compound & space group & system & method & density of electronic states g(E) within roughly 0.4 eV on either side of the Fermi level [states/eV per atom] \\
\hline
MoZr$_5$Hf$_2$C$_4$N$_4$ & Cm & distant dopant pair & HSE & 0.230 \\